Computed values

Formula & Space group & Case & Theory & Remark & Result \\
\hline
WRu4Al3 & I4/mmm & neutral W vacancy, 32-atom cell & r2SCAN & - & DOS within ~0.4 eV of E$_{F}$ 0.615 states/eV per atom \\
InZnSc & P6$_{3}$mc & neutral scandium-site vacancy (VSc), supercell size: 36 atoms, reference: pure elements & HSE06 & doubtful: it includes the strain energy of another functional's geometry & E$_{f}$ 2.79 eV \\
TaNi9Sb2 & P4/mmm & neutral Ni vacancy (site 3 of 4), 48-atom cell, from the pure elements & r2SCAN & - & E$_{f}$ 0.34 eV \\
Heusler InCu$_{2}$Gd(110) surface & - & d$_{slab}$ = 4.6 Å & r2SCAN & - & DOS within ~0.2 eV of E$_{F}$ 0.619 states/eV per atom; spin polarization ratio near the Fermi energy 33.35 %; largest local magnetic moment (spin contribution) 6.911 Bohr magnetons \\